Calculated properties

thermal ALD of Mo on Mo(110) from MoCp2Cl2, then H2O, doses: 10 Pa for 2 s then 100 Pa for 10 s, with 5 s purges | a mean-field microkinetic model on RPBE//rev-vdW-DF2 (worse than guessing on published processes) (remark: this model missed its lab check; the precursor already loosens a ligand as it lands; the model has no sink for the precursor's carbon, so any that stays limits growth; saturation is unsure, as dense layers rebuild the surface; no growth of Mo, with solid Mo4O11 favoured; that may be false, as this functional puts deposition too far uphill) | net Mo loading per cycle at T = 400 °C 0.00 atoms/nm²
thermal ALD of MoSi2 on Mo/Si-terminated tetragonal MoSi2(110) from MoH2Cp2, then SiHCl3, then H2, doses: 10 Pa for 2 s then 100 Pa for 10 s then 100 Pa for 10 s, with 5 s purges | a mean-field microkinetic model on rev-vdW-DF2 (worse than guessing on published processes) (remark: this model missed its lab check; the precursor already loosens a ligand as it lands; the model has no sink for the precursor's carbon, so any that stays limits growth; some by-products' volatility is assumed; no growth of MoSi2, with solid SiC favoured; that may be false, as this functional puts deposition too far uphill) | net Mo loading per cycle at T = 100 °C 0.00 atoms/nm² | net Si loading per cycle at T = 100 °C 0.00 atoms/nm²